Calculations on intermetallic AuAl2 [Fm-3m] (fluorite structure, uniaxial tension along [100], all other stress components relaxed) with DFT-r2SCAN (remark: past the first instability in r2SCAN) yield a stored elastic energy at 32.5% elongation of 366.5 meV/atom, a stored elastic energy at 35% elongation of 415.6 meV/atom, a stored elastic energy at 37.5% elongation of 464.4 meV/atom and a stored elastic energy at 40% elongation of 512.0 meV/atom.
With RPBE + defect scattering theory, we obtain for the point defect Pt_Al in intermetallic Pt2Al3 [P-3m1] (Al 2d site) (remark: not checked against measurements; spin-orbit coupling would change it) a direction-averaged residual resistivity per atomic percent in the dilute limit of 22.3 μΩ cm per at.%.
With rev-vdW-DF2, we obtain for SiCl3_ad → SiCl2_ad + Cl_ad on TiSi2(021) (C49 phase, Si termination, axes b > c > a) (remark: not checked against measurements) a ΔE of reaction with adsorbates at infinite separation of -0.60 eV.
With r2SCAN ΔSCF, we obtain for an O atom (bonded to 3 Hf at 1.99 to 2.23 Å; 2.2 Å from the defect's centre; 3.8 Å into the monoclinic HfO2(010) from the electrode's outer plane) at an O vacancy (1.6 Å into the monoclinic HfO2(010) from the electrode's outer plane) in a stack of TiN(001)/m-HfO2(010)/TiN(001) (+7.5 O/nm²) (remark: atoms' shifts narrowly missed their lab check; one small model of the interface; a lower structure may be missing) an EB(O 1s, with defect) − EB(O 1s, same atom without defect) of 0.49 eV.
Calculations on a Zn atom (bonded to 4 O; 2.72 Å from the defect) at interstitial H (charge -1; as a hydroxyl; nearest metals Ga at 2.4 Å, In at 2.6 Å, Zn at 2.7 Å, In at 2.7 Å and In at 2.9 Å) in amorphous 3:1:2 indium-gallium-zinc oxide with DFT-r2SCAN (remark: such values missed their lab check; a learned potential made the glass; metals trap two of the electrons, and in HSE06 such forms are almost never as stable as charge +1; includes a lasting rearrangement of the glass) yield a C_Q (e²qQ/h) of ⁶⁷Zn of 20.3 MHz and a quadrupole asymmetry parameter η of 0.79.
With RPBE//r2SCAN+rVV10, we obtain for the reaction Y* + 3 HCl(g) + CO(g) → Y vacancy holding 3 H + YCl3(CO)(g) at a top Y atom (originally bonded to 5 O) on clean bixbyite Y2O3(111) (periodic surface cell, 1.94 nm² in area) (remark: not checked against measurements) a total reaction energy per atom removed of -1.13 eV.
Calculations on gaseous In(OiPr) (name: isopropoxoindium) with B2GP-PLYP-D3(BJ)//ωB97X-D3(BJ) (remark: not checked against measurements) yield a vertical ionization potential of 8.60 eV, a first adiabatic ionization energy of 8.27 eV, an adiabatic electron affinity EA_ad of 0.15 eV and a vertical detachment energy (VDE) of the anion of 0.21 eV.
With RPBE, we obtain for a single Mo adatom on the W(110) surface (unreacted with the surface) (remark: the same calculation in r2SCAN+rVV10 missed its lab check) an energy required to remove the adatom from the surface to vacuum as a free atom of 5.05 eV.
With ωB97M-V//ωB97X-D3(BJ), we obtain for the gas-phase ion-pair formation e⁻ + Ru(PhEt)(chd) → Ru(chd)⁻ + PhEt⁺ + e⁻ (PhEt: ethylbenzene, chd: 1,3-cyclohexadiene) (remark: not checked against measurements) a minimum energy thermochemically required for the reaction at 0 K of 11.45 eV.
With DFT-r2SCAN, we obtain for an O atom (bonded to 4 In at 2.18 to 2.33 Å) (the higher in coupling of 2 such) in In2O3 (amorphous) (undefected host, quenched structure no. 1) (remark: such values missed their lab check; a learned potential made the glass) a ¹⁷O quadrupolar coupling constant C_Q of -1.21 MHz and a quadrupole asymmetry parameter η of 0.60.
Calculations on the reaction SiN(CH3)2* → N(CH3)2* + Si* on Si-terminated IrSi(011) (axes b < a < c) with rev-vdW-DF2 (remark: not checked against measurements) yield a ΔE of reaction with adsorbates at infinite separation of 0.11 eV.
Calculations on the sublimation Ga2(hmds)2(C7H17N2)2H2(s) → Ga2(hmds)2(C7H17N2)2H2(g) (C7H17N2 has SMILES CN(C)CC(C)(C)C[NH-]) (molecular crystal, space group P21/c, 2 formula units per primitive cell) with PBE0-D4//rev-vdW-DF2 (remark: the same calculation in rev-vdW-DF2 missed its lab check on differences between like compounds) yield a vibrationless sublimation energy Δ_subE at 0 K of 153.5 kJ/mol, a heat of sublimation at 298 K (approximated as static energy − 2RT) of 148.5 kJ/mol and a van der Waals (D4) contribution to the static-lattice sublimation energy of 182.9 kJ/mol.
Calculations on the reaction [CH3O]* + Hf(NMe2)4 → NMe2* + [CH3O]Hf(NMe2)3 (Hf(NMe2)4 = tetrakis(dimethylamido)hafnium) at a full inhibitor layer of trimethoxy(propyl)silane (bound by Si(nPr)(OMe)3 → SiC5H13O2* + CH3O*; 1.7 per nm²) on bare (100) face of TiN (surface cell area 1.78 nm², p = 10 Pa) with transition-state theory on rev-vdW-DF2//r2SCAN+rVV10 (remark: not checked against measurements; an unconfirmed saddle; with estimated vibrations) yield a log10 γ (γ = reaction probability per collision) at 250 °C of -17.9.
With DFT-PBEsol, we obtain for a single Cu adatom on Ru(0001) with Al in a quarter of its top layer (remark: the same calculation in r2SCAN+rVV10 missed its lab check on metal adatoms; the added element's arrangement is assumed) an adsorption energy relative to the free atom (negative = bound) of -3.554 eV.
With B2GP-PLYP-D3(BJ)//ωB97X-D3(BJ), we obtain for gaseous CoF2Cl (name: chlorodifluorocobalt) (remark: not checked against measurements; a ground state's spin is unsure) a first adiabatic ionization energy of 11.84 eV.
With r2SCAN ΔSCF on r2SCAN+rVV10 geometries, we obtain for a surface Mo atom (bonded to 10 Mo, and to O of the adsorbate; 0.1 Å above the adsorbate-free surface's top heavy atom; one of 2 alike) beside the adsorbed product of the step OMe* → O* + CH3* (earlier: OMe is adsorbed alone) on uncovered (110) face of molybdenum (surface coverage 0.89 nm⁻²) (remark: the product may have lower forms) a Mo 3d5/2 core-level binding energy relative to EF (calibrated against one experimental peak) of 228.03 eV, a XPS chemical shift of Mo 3d5/2 from the substrate component of 0.14 eV, an initial-state part of BE(Mo 3d5/2) − BE(substrate Mo 3d5/2) of 0.28 eV and a Mo 3d5/2 core-level shift from the substrate line (final-state part only) of -0.14 eV.